Q: What does r²SCAN + SOC give for p-type conduction in trigonal YAlTeO6 (P-31c, no. 163)?
A: The highest power factor over relaxation time (300 K) is 22 ×10¹⁰ W/(m K² s), the highest power factor over relaxation time (600 K) is 30 ×10¹⁰ W/(m K² s) and the highest power factor over relaxation time (900 K) is 32 ×10¹⁰ W/(m K² s).

Task: estimate the HSE06 + SOC result for electrons in SrCa2(PO4)2 (R-3m).
Answer: highest power factor over relaxation time (300 K) 14 ×10¹⁰ W/(m K² s), highest power factor over relaxation time (600 K) 33 ×10¹⁰ W/(m K² s) and highest power factor over relaxation time (900 K) 54 ×10¹⁰ W/(m K² s)

Q: What does HSE06 + SOC give for p-type conduction in tetragonal CuMg2AlSe4 (I-42m, no. 121)?
A: The highest power factor over relaxation time (300 K) is 11 ×10¹⁰ W/(m K² s), the highest power factor over relaxation time (600 K) is 27 ×10¹⁰ W/(m K² s) and the highest power factor over relaxation time (900 K) is 37 ×10¹⁰ W/(m K² s).

Q: What does r²SCAN + SOC give for holes in PdGeSeS2 (C2/m) (remark: The undoped crystal's own electrons and holes change the coefficient by 10 μV/K or more up to 10¹⁸ per cm³ at 900 K, and the second set's often at heavier doping and lower temperature too. Those values hang on the gap, and on giving electrons and holes the same relaxation time. r2SCAN usually makes a gap too narrow)?
A: The highest power factor over relaxation time (300 K) is 6.6 ×10¹⁰ W/(m K² s), the highest power factor over relaxation time (600 K) is 18 ×10¹⁰ W/(m K² s) and the highest power factor over relaxation time (900 K) is 29 ×10¹⁰ W/(m K² s).

Q: What does HSE06 + SOC give for p-type conduction in hexagonal LaMg3As3 (P63/mmc, no. 194)?
A: The highest power factor over relaxation time (300 K) is 6.8 ×10¹⁰ W/(m K² s), the highest power factor over relaxation time (600 K) is 13 ×10¹⁰ W/(m K² s) and the highest power factor over relaxation time (900 K) is 28 ×10¹⁰ W/(m K² s).

Task: estimate the r²SCAN + SOC result for free carriers (electrons) in orthorhombic Sr2Al6O11 (Pnnm, no. 58).
Answer: highest power factor over relaxation time (300 K) 2.8 ×10¹⁰ W/(m K² s), highest power factor over relaxation time (600 K) 7.4 ×10¹⁰ W/(m K² s) and highest power factor over relaxation time (900 K) 12 ×10¹⁰ W/(m K² s)

Q: What does HSE06 + SOC give for holes in Zn4InAs3 (R-3m)?
A: The highest power factor over relaxation time (300 K) is 0.15 ×10¹⁰ W/(m K² s), the highest power factor over relaxation time (600 K) is 0.60 ×10¹⁰ W/(m K² s) and the highest power factor over relaxation time (900 K) is 1.2 ×10¹⁰ W/(m K² s).

Q: What does r²SCAN + SOC give for holes in ZnIn4P4S (R3m) (remark: The undoped crystal's own electrons and holes change the coefficient by 10 μV/K or more up to 10¹⁸ per cm³ at 900 K, and the second set's often at heavier doping and lower temperature too. Those values hang on the gap, and on giving electrons and holes the same relaxation time. r2SCAN usually makes a gap too narrow. HSE06 gives these bands a gap of 1.36 eV)?
A: The highest power factor over relaxation time (with a coefficient of at least 100 microvolt per K, 900 K) is 21 ×10¹⁰ W/(m K² s).